Simulation summary

1. rock-salt SnTe (space group Fm-3m), -1% biaxial strain in the (001) plane: LDA ΔE vs. the undeformed cell 2.899 meV per atom, half-trace of the in-plane stress tensor (compression negative) -1.548 GPa
2. tetragonal SnGeO₂ (space group P4/nmm), biaxially strained by +3% in the (001) plane: r2SCAN+rVV10 ΔE vs. the undeformed cell 17.56 meV per atom, half-trace of the in-plane stress tensor (compression negative) 6.024 GPa
3. monoclinic SnGe₅N₈ (space group Pm), biaxially strained by -2.4% in the (001) plane: GGA-PBEsol ΔE vs. the undeformed cell 13.19 meV per atom, half-trace of the in-plane stress tensor (compression negative) -6.780 GPa
4. CuAu-I ordered InGaAs₂, biaxially strained by -1.5% in the (001) plane: PBE+D3(BJ) ΔE vs. the undeformed cell 4.058 meV per atom, half-trace of the in-plane stress tensor (compression negative) -1.367 GPa
5. tetragonal lanthanum scandium aluminum oxide La₂ScAlO₆ (space group I4/m), -2% uniaxial deformation along [100]: MACE-MPA-0 (machine-learned potential) ΔE vs. the undeformed cell 3.541 meV per atom, uniaxial stress (tension positive) -4.688 GPa
6. rock-salt stannous selenide, biaxially strained by +0.8% in the (001) plane: GGA-PBEsol ΔE vs. the undeformed cell 1.342 meV per atom, half-trace of the in-plane stress tensor (compression negative) 1.194 GPa
7. orthorhombic barium strontium zirconium oxide Ba₃SrZr₂O₈ (space group Amm2), +3% strain along the [001] axis, no transverse cell relaxation: rigid-ion Morse (force field) ΔE vs. the undeformed cell 8.007 meV per atom, uniaxial stress (tension positive) 4.781 GPa
8. stannite Cu₂HgGeS₄ (space group I4̄2m), biaxially strained by +1% in the (001) plane: SevenNet-0 (machine-learned potential) ΔE vs. the undeformed cell 0.859 meV per atom, half-trace of the in-plane stress tensor (compression negative) 0.669 GPa
9. monoclinic tantalum niobium vanadium oxide Ta₂NbVO₁₀ (space group Pm), biaxially strained by -1.6% in the (001) plane: GGA-PBE ΔE vs. the undeformed cell 5.708 meV per atom, half-trace of the in-plane stress tensor (compression negative) -4.076 GPa
10. MgZn3O4 (space group Pmm2), +1.5% biaxial strain in the (001) plane: rigid-ion Morse (force field) ΔE vs. the undeformed cell 1.115 meV per atom, half-trace of the in-plane stress tensor (compression negative) 0.961 GPa
11. hexagonal boron nitride, -1.6% uniaxial deformation along [112̄0]: rev-vdW-DF2 ΔE vs. the undeformed cell 6.262 meV per atom, uniaxial stress (tension positive) -13.92 GPa
12. RuCuAl2 (space group Amm2), -3% biaxial strain in the (001) plane, other dimensions held: GGA-PBEsol (remark: doubtful) ΔE vs. the undeformed cell 30.88 meV per atom
13. tetragonal intermetallic W₇Mo (space group P4̄m2), +3% strain along the [110] axis, no transverse cell relaxation: EAM (force field) ΔE vs. the undeformed cell 20.23 meV per atom, uniaxial stress (tension positive) 12.88 GPa
14. rhombohedral indium aluminum gallium oxide In₂AlGaO₆ (space group R3), biaxially strained by +1.6% in the (0001) plane: PET-OMAD-S+D3(BJ) (machine-learned potential) ΔE vs. the undeformed cell 6.797 meV per atom, half-trace of the in-plane stress tensor (compression negative) 6.305 GPa
15. TiS (space group P63/mmc), +1.5% uniaxial strain along [11-20]: SevenNet-0 (machine-learned potential) ΔE vs. the undeformed cell 1.263 meV per atom, uniaxial stress (tension positive) 1.786 GPa
16. Mo2S3Se (space group P3m1), +3% uniaxial strain along [1-100]: LDA (remark: doubtful: it includes the strain energy of another functional's geometry) ΔE vs. the undeformed cell 15.54 meV per atom
17. trigonal intermetallic PdNi₂ (space group P3̄m1), +2% uniaxial deformation along [0001]: PET-OMat-S (machine-learned potential) ΔE vs. the undeformed cell 4.055 meV per atom, uniaxial stress (tension positive) 5.137 GPa
18. TaNb2N3 (space group P-6m2), +2.25% biaxial strain in the (0001) plane, other dimensions held: PET-OMat-S (machine-learned potential) ΔE vs. the undeformed cell 25.70 meV per atom, half-trace of the in-plane stress tensor (compression negative) 15.60 GPa
19. trigonal intermetallic W₂Mo (space group P3̄m1), biaxially strained by +1.5% in the (0001) plane: PET-MAD-S 1.6 (machine-learned potential) ΔE vs. the undeformed cell 8.661 meV per atom, half-trace of the in-plane stress tensor (compression negative) 5.809 GPa
20. orthorhombic hafnium zirconate (HfZrO₄) (space group Pmmn), -1% uniaxial deformation along [100]: LDA ΔE vs. the undeformed cell 0.950 meV per atom, uniaxial stress (tension positive) -2.709 GPa
21. rhombohedral intermetallic Ti₃Mo₃Co₇ (space group R3m), biaxially strained by -0.75% in the (112̄0) plane: EAM (force field) ΔE vs. the undeformed cell 1.311 meV per atom, half-trace of the in-plane stress tensor (compression negative) -2.059 GPa
22. cubic intermetallic AlVRe₂ (space group F4̄3m), +3% strain along the [001] axis, no transverse cell relaxation: CHGNet 0.3.0 (machine-learned potential) ΔE vs. the undeformed cell 7.616 meV per atom, uniaxial stress (tension positive) 5.321 GPa
23. SnPt₂S₂Te₃Se, freestanding sheet, uniaxial strain εxx = +1.2%, x ∥ shortest lattice vector: PET-MAD-S 1.6 (machine-learned potential) ΔE vs. the undeformed cell 1.172 meV per atom, σ2D (uniaxial, tensile positive) 0.740 N/m
24. tetragonal hafnium zirconium titanium nitride Hf₂Zr₂TiN₅ (space group I4mm), +2.4% shear deformation between [001] and [110]: PET-OMAD-S (machine-learned potential) ΔE vs. the undeformed cell 2.180 meV per atom, shear component of the stress tensor 2.577 GPa
25. BaAg2Pb (space group R-3m), -3% uniaxial strain along [0001], other dimensions held: GGA-PBEsol (remark: doubtful) ΔE vs. the undeformed cell 3.614 meV per atom
26. hexagonal lanthanum oxysulphide, +2.4% uniaxial deformation along [0001]: MACE-MPA-0 (machine-learned potential) ΔE vs. the undeformed cell 4.431 meV per atom, uniaxial stress (tension positive) 3.004 GPa
27. monoclinic Al₄SbPAs₂ (space group Pm), -3% equibiaxial strain in (001), other strain components zero: GGA-PBEsol ΔE vs. the undeformed cell 24.45 meV per atom, half-trace of the in-plane stress tensor (compression negative) -5.776 GPa
28. zinc-blende aluminium nitride, biaxially strained by +0.8% in the (001) plane: GGA-PBE ΔE vs. the undeformed cell 1.135 meV per atom, half-trace of the in-plane stress tensor (compression negative) 2.107 GPa
29. orthorhombic Cs₂SnGeBr₃Cl₃ (space group Pmmm), biaxially strained by +3% in the (001) plane: PET-OMAD-S+D3(BJ) (machine-learned potential) ΔE vs. the undeformed cell 10.95 meV per atom, half-trace of the in-plane stress tensor (compression negative) 1.706 GPa
30. hexagonal chromium nickel arsenide CrNiAs (space group P6̄2m), biaxially strained by -2.4% in the (0001) plane: MACE-MPA-0 (machine-learned potential) ΔE vs. the undeformed cell 10.98 meV per atom, half-trace of the in-plane stress tensor (compression negative) -5.704 GPa
31. tetragonal NaBiF₂Br₂ (space group P4mm), biaxially strained by -1% in the (001) plane: GGA-PBEsol ΔE vs. the undeformed cell 0.831 meV per atom, half-trace of the in-plane stress tensor (compression negative) -0.731 GPa
32. cubic CsO₄Cl (space group F4̄3m), biaxially strained by +2.4% in the (111) plane: revPBE ΔE vs. the undeformed cell 1.114 meV per atom, half-trace of the in-plane stress tensor (compression negative) 0.300 GPa